Bi$_{2}$Te$_{3}$ (space group #12) was studied in HSE06, where its computed E$_{g}$^dir equals 0.68 eV and its computed E$_{g}$^SOC equals 0.16 eV. Measurements on Bi2Te3 (R-3m) find a smallest direct gap of 0.18 eV. Measurements on Bi2Te3 (trigonal, R-3m) find a band gap of 0.13 eV.

Within LDA, CeNiGe$_{3}$(100) (space group #107) is found to have a vacuum work function of 4.16 eV.